With r²SCAN, we obtain for an In atom (bonded to 5 O and 1 H; to 6 O without the defect; 1.96 Å from the defect) at an O vacancy holding two H (charge +2; as one H on metal and a hydroxyl; the missing O was bonded to 2 In and 1 Zn; nearest metals In at 2.1 Å, Zn at 2.1 Å, In at 2.2 Å, Ga at 2.9 Å and Zn at 3.4 Å) in InGaZnO4 quenched into the amorphous state at 3 K ps⁻¹ (remark: such values missed their lab check, which had only other elements; a learned potential made the glass; the sign means little, as η is near 1) a nuclear quadrupole interaction constant C_Q(¹¹⁵In) of 177 MHz and an asymmetry parameter η of the electric field gradient tensor of 0.91. With HSE06 on r2SCAN geometries, we obtain for an In atom (bonded to 5 O at 2.08 to 2.14 Å) in non-crystalline In-Ga oxide of metal composition In:Ga = 1:2 (defect-free, melt-quenched sample 2) (remark: such values missed their lab check, which had only other elements; a learned potential made the glass) a nuclear quadrupole interaction constant C_Q(¹¹⁵In) of -157 MHz. With HSE06 on r2SCAN geometries, we obtain for an In atom (bonded to 6 O at 2.04 to 2.49 Å) in non-crystalline In-Zn oxide of metal composition In:Zn = 1:1 (defect-free, melt-quenched sample 4) (remark: such values missed their lab check, which had only other elements; a learned potential made the glass) a nuclear quadrupole interaction constant C_Q(¹¹⁵In) of -368 MHz. Calculations on an In atom (bonded to 5 O at 2.09 to 2.24 Å) in amorphous 2:2:1 indium-gallium-zinc oxide (defect-free, melt-quenched sample 4) with r2SCAN with semicore states (remark: such values missed their lab check, which had only other elements; a learned potential made the glass) yield a nuclear quadrupole interaction constant C_Q(¹¹⁵In) of 272 MHz. Calculations on an In atom (bonded to 6 O at 2.10 to 2.36 Å) in amorphous In-Ga-Zn oxide (In:Ga:Zn = 2:1:2) (defect-free, quenched sample 4) with LAK on r2SCAN geometries (remark: such values missed their lab check, which had only other elements; a learned potential made the glass) yield a nuclear quadrupole interaction constant C_Q(¹¹⁵In) of -212 MHz. Calculations on an In atom (bonded to 6 O; 2.46 Å from the defect) at interstitial H (charge -1; as a hydroxyl; nearest metals In at 2.4 Å, In at 2.5 Å, In at 2.6 Å, In at 2.9 Å and In at 3.1 Å) in amorphous In-Ga-Zn oxide (In:Ga:Zn = 10:1:1) with LAK on r2SCAN geometries (remark: such values missed their lab check, which had only other elements; a learned potential made the glass; it may ionize in a larger cell; metals trap two of the electrons, and in HSE06 such forms are almost never as stable as charge +1; the sign means little, as η is near 1) yield a nuclear quadrupole interaction constant C_Q(¹¹⁵In) of 153 MHz. Calculations on an In atom (bonded to 6 O; 3.91 Å from the defect) at an O vacancy (charge 0; the missing O was bonded to 1 In, 1 Ga and 1 Zn; nearest metals Zn at 1.5 Å, Ga at 1.7 Å, In at 2.1 Å, Ga at 2.9 Å and Zn at 3.5 Å) in amorphous In-Ga-Zn oxide (In:Ga:Zn = 2:1:1) with LAK on r2SCAN geometries (remark: such values missed their lab check, which had only other elements; a learned potential made the glass) yield a nuclear quadrupole interaction constant C_Q(¹¹⁵In) of 97 MHz. With r²SCAN, we obtain for an In atom (bonded to 5 O; 2.86 Å from the defect) at interstitial H (charge +1; as a hydroxyl; nearest metals In at 2.7 Å, In at 2.8 Å, In at 2.9 Å, In at 2.9 Å and In at 3.0 Å) in amorphous 2:3:1 indium-gallium-zinc oxide (remark: such values missed their lab check, which had only other elements; a learned potential made the glass) a nuclear quadrupole interaction constant C_Q(¹¹⁵In) of 320 MHz and an asymmetry parameter η of the electric field gradient tensor of 0.29. Calculations on an In atom (bonded to 5 O; to 6 O without the defect; 2.68 Å from the defect) at an O vacancy (charge +2; the missing O was bonded to 2 In and 2 Zn; nearest metals In at 2.4 Å, Zn at 2.5 Å, Zn at 2.5 Å, In at 2.7 Å and Zn at 3.0 Å) in amorphous In-Ga-Zn oxide (In:Ga:Zn = 5:1:3) with LAK on r2SCAN geometries (remark: such values missed their lab check, which had only other elements; a learned potential made the glass) yield a nuclear quadrupole interaction constant C_Q(¹¹⁵In) of 199 MHz. Calculations on an In atom (bonded to 6 O; 2.74 Å from the defect) at interstitial H (charge +1; as a hydroxyl; nearest metals Zn at 2.2 Å, Zn at 2.3 Å, In at 2.7 Å, In at 2.7 Å and In at 2.8 Å) in amorphous In-Ga-Zn oxide (In:Ga:Zn = 4:1:1) with r²SCAN (remark: such values missed their lab check, which had only other elements; a learned potential made the glass; includes a lasting rearrangement of the glass) yield a nuclear quadrupole interaction constant C_Q(¹¹⁵In) of -198 MHz and an asymmetry parameter η of the electric field gradient tensor of 0.58. Calculations on an In atom (bonded to 6 O at 2.13 to 2.27 Å) in amorphous In-Ga-Zn oxide (In:Ga:Zn = 3:1:1) (defect-free, quenched sample 3) with LAK on r2SCAN geometries (remark: such values missed their lab check, which had only other elements; a learned potential made the glass) yield a nuclear quadrupole interaction constant C_Q(¹¹⁵In) of -97 MHz. Calculations on an In atom (bonded to 6 O; 3.89 Å from the defect) at an O vacancy holding one H (charge -1; as H on metal; the missing O was bonded to 2 In and 1 Ga; nearest metals In at 1.8 Å, In at 2.2 Å, Ga at 2.9 Å, Ga at 3.2 Å and Ga at 3.2 Å) in amorphous In-Ga oxide (In:Ga = 2:1) with r²SCAN (remark: such values missed their lab check, which had only other elements; a learned potential made the glass; it may ionize in a larger cell; metals trap two of the electrons, and in HSE06 such forms are almost never as stable as charge +1; the sign means little, as η is near 1) yield a nuclear quadrupole interaction constant C_Q(¹¹⁵In) of 44 MHz and an asymmetry parameter η of the electric field gradient tensor of 0.90. With r²SCAN, we obtain for an In atom (bonded to 6 O at 2.10 to 2.36 Å) in amorphous In-Ga-Zn oxide (In:Ga:Zn = 3:1:2) (defect-free, quenched sample 6) (remark: such values missed their lab check, which had only other elements; a learned potential made the glass) a nuclear quadrupole interaction constant C_Q(¹¹⁵In) of -105 MHz and an asymmetry parameter η of the electric field gradient tensor of 0.45. With r²SCAN, we obtain for an In atom (bonded to 6 O at 2.17 to 2.24 Å) in non-crystalline In-Ga oxide of metal composition In:Ga = 1:1 (defect-free, melt-quenched sample 3) (remark: such values missed their lab check, which had only other elements; a learned potential made the glass; the sign means little, as η is near 1) a nuclear quadrupole interaction constant C_Q(¹¹⁵In) of -143 MHz and an asymmetry parameter η of the electric field gradient tensor of 0.97. Calculations on an In atom (bonded to 5 O at 2.04 to 2.20 Å) in amorphous In-Ga-Zn oxide (In:Ga:Zn = 1:3:2) (defect-free, quenched sample 2) with HSE06 on r2SCAN geometries (remark: such values missed their lab check, which had only other elements; a learned potential made the glass) yield a nuclear quadrupole interaction constant C_Q(¹¹⁵In) of -239 MHz. With r²SCAN, we obtain for an In atom (bonded to 6 O; 3.40 Å from the defect) at an O vacancy holding two H (charge +2; as one H on metal and a hydroxyl; the missing O was bonded to 4 In; nearest metals In at 2.0 Å, In at 2.3 Å, In at 2.4 Å, In at 3.0 Å and In at 3.7 Å) in In2O3 in the amorphous state (remark: such values missed their lab check, which had only other elements; a learned potential made the glass) a nuclear quadrupole interaction constant C_Q(¹¹⁵In) of -271 MHz and an asymmetry parameter η of the electric field gradient tensor of 0.28. With r2SCAN with semicore states, we obtain for an In atom (bonded to 5 O at 2.05 to 2.20 Å) in non-crystalline In-Zn oxide of metal composition In:Zn = 2:1 (defect-free, melt-quenched sample 2) (remark: such values missed their lab check, which had only other elements; a learned potential made the glass) a nuclear quadrupole interaction constant C_Q(¹¹⁵In) of 347 MHz. With HSE06 on r2SCAN geometries, we obtain for an In atom (bonded to 6 O; to 7 O without the defect; 2.90 Å from the defect) at interstitial H (charge +1; as a hydroxyl; nearest metals Zn at 2.2 Å, Zn at 2.3 Å, Zn at 2.4 Å, In at 2.8 Å and In at 2.9 Å) in amorphous 5:1:6 indium-gallium-zinc oxide (remark: such values missed their lab check, which had only other elements; a learned potential made the glass) a nuclear quadrupole interaction constant C_Q(¹¹⁵In) of -302 MHz. With LAK on r2SCAN geometries, we obtain for an In atom (bonded to 5 O; 3.47 Å from the defect) at an O vacancy holding one H (charge +1; as H on metal; the missing O was bonded to 1 In and 2 Zn; nearest metals Zn at 1.8 Å, Zn at 1.9 Å, In at 2.8 Å, Zn at 2.8 Å and Zn at 3.3 Å) in amorphous In-Ga-Zn oxide (In:Ga:Zn = 1:1:2) (remark: such values missed their lab check, which had only other elements; a learned potential made the glass) a nuclear quadrupole interaction constant C_Q(¹¹⁵In) of 301 MHz. Calculations on an In atom (bonded to 6 O at 2.06 to 2.60 Å) in non-crystalline In-Ga oxide of metal composition In:Ga = 3:1 (defect-free, melt-quenched sample 4) with LAK on r2SCAN geometries (remark: such values missed their lab check, which had only other elements; a learned potential made the glass) yield a nuclear quadrupole interaction constant C_Q(¹¹⁵In) of 237 MHz. Calculations on an In atom (bonded to 6 O at 2.16 to 2.36 Å) in amorphous 1:1:4 indium-gallium-zinc oxide (defect-free, melt-quenched sample 4) with HSE06 on r2SCAN geometries (remark: such values missed their lab check, which had only other elements; a learned potential made the glass) yield a nuclear quadrupole interaction constant C_Q(¹¹⁵In) of 195 MHz. Calculations on an In atom (bonded to 5 O at 2.05 to 2.35 Å) in amorphous 1:3:6 indium-gallium-zinc oxide (defect-free, melt-quenched sample 1) with r²SCAN (remark: such values missed their lab check, which had only other elements; a learned potential made the glass) yield a nuclear quadrupole interaction constant C_Q(¹¹⁵In) of 240 MHz and an asymmetry parameter η of the electric field gradient tensor of 0.42. With LAK on r2SCAN geometries, we obtain for an In atom (bonded to 5 O; to 6 O without the defect; 2.49 Å from the defect) at an O vacancy (charge 0; the missing O was bonded to 2 In, 1 Ga and 1 Zn; nearest metals In at 1.7 Å, Zn at 1.9 Å, In at 2.5 Å, Ga at 2.6 Å and Zn at 3.5 Å) in amorphous 4:2:3 indium-gallium-zinc oxide (remark: such values missed their lab check, which had only other elements; a learned potential made the glass; it may ionize in a larger cell) a nuclear quadrupole interaction constant C_Q(¹¹⁵In) of -207 MHz. With LAK on r2SCAN geometries, we obtain for an In atom (bonded to 5 O at 2.13 to 2.18 Å) in amorphous 2:1:3 indium-gallium-zinc oxide (defect-free, melt-quenched sample 1) (remark: such values missed their lab check, which had only other elements; a learned potential made the glass) a nuclear quadrupole interaction constant C_Q(¹¹⁵In) of 174 MHz.